DFT results

At the r²SCAN+rVV10 level, S-doped monoclinic HfO₂ (P21/c) with S on 6.25% of anion sites (Hf₃₂O₆₀S₄ supercell, cell shape and volume relaxed to zero stress) shows a monoclinic angle of 98.6 degrees and a volume per cation site of 34.87 Å³.
At the r²SCAN+rVV10 level, P21/c HfO₂ with 3.12% of the cations replaced by Mg and 6.25% by Ta (zero stress, one Hf₂₉Ta₂MgO₆₄ special quasirandom structure (SQS)) shows a monoclinic angle of 99.2 degrees and a volume per cation site of 34.02 Å³.